1. titanium (space group Fm-3m): DFT-PBEsol lattice constant a 4.055 Å, density 4.769 g/cm³, mean distance to the nearest neighbour 2.867 Å; vs experiment: Ti (P63/mmc): density 4.5 g/cm³ (298 K); Ti (fcc, Fm-3m): a = 4.02 Å (film, nanostructure, nanocrystalline, initial growth stage, ion-beam sputtered)